Computed values

ZrTa2AlC2 (space group P6_3/mmc, no. 194), neutral Al vacancy, 48-atom cell, chemical potentials of the pure elements by DFT (r2SCAN) → formation energy 3.43 eV
MnSnSb2O8 (space group Cmmm, no. 65), neutral Sb vacancy, 24-atom cell, chemical potentials of the pure elements by DFT-PBEsol (remark: not the ground state) → formation energy 4.77 eV
Zr2FeSi2 (space group C2/m), neutral Fe vacancy, 30-atom cell, from the pure elements by DFT-PBEsol → formation energy 1.84 eV
Ni2AuInSb (space group P3m1, no. 156), neutral Au vacancy, 45-atom cell, chemical potentials of the pure elements by OFR2 (remark: doubtful: it includes the strain energy of another functional's geometry) → formation energy 0.79 eV
Ga4NPAs2 (space group P-4m2, no. 115), neutral N-on-P antisite, 32-atom cell, chemical potentials of the pure elements by r2SCAN+D4 → formation energy 0.90 eV
Ba2HfSe4 (space group P2_1/m, no. 11), neutral Li interstitial, 28-atom cell, chemical potentials of the pure elements by DFT (LDA) (remark: doubtful: it includes the strain energy of another functional's geometry) → formation energy -0.56 eV
Ga8AsSb7 (space group P2), neutral Sb-on-Ga antisite (site 2 of 4), 32-atom cell, from the pure elements by DFT-PBEsol → formation energy 1.74 eV
MgRh2Ni (space group I-4m2, no. 119), neutral Mg-on-Rh antisite (site 1 of 2), 32-atom cell, chemical potentials of the pure elements by optB86b-vdW (remark: doubtful: it includes the strain energy of another functional's geometry) → formation energy -0.28 eV
Hf4ZrSe8Te2 (space group P3m1, no. 156), neutral Te-on-Se antisite (site 3 of 8), 45-atom cell, chemical potentials of the pure elements by r2SCAN+D3(BJ) → formation energy 0.85 eV
Ga8Te2Se3S3 (space group P1, no. 1), neutral Te vacancy (site 2 of 2), 32-atom cell, chemical potentials of the pure elements by vdW-DF-C09 (remark: doubtful: it includes the strain energy of another functional's geometry) → formation energy 1.37 eV
CaAg2Cu9 (space group C2/m, no. 12), neutral Cu vacancy (site 2 of 3), 36-atom cell, chemical potentials of the pure elements by BEEF-vdW (remark: doubtful: it includes the strain energy of another functional's geometry) → formation energy 0.39 eV
Heusler TiCu2In (space group Fm-3m), neutral Ti-on-In antisite, 32-atom cell, from the pure elements by DFT-PBEsol → formation energy 0.50 eV
Cd4SSeTe2 (space group Pmm2, no. 25), neutral S vacancy, 32-atom cell, chemical potentials of the pure elements by DFT (LDA) → formation energy 2.72 eV
BaAgBiS3 (space group P21/m), neutral Ba-on-Bi antisite, 24-atom cell, from the pure elements by DFT (r2SCAN) → formation energy -2.84 eV
Ag2Cu (space group P-3m1), neutral Cu vacancy (12-fold site), 36-atom cell, Cu-rich by PET-OMAD-S (machine-learned potential) → formation energy 1.01 eV
Rb2Cd2OSe2 (space group C2/m, no. 12), neutral O vacancy, 28-atom cell, chemical potentials of the pure elements by vdW-DF-cx (remark: doubtful: it includes the strain energy of another functional's geometry) → formation energy 2.83 eV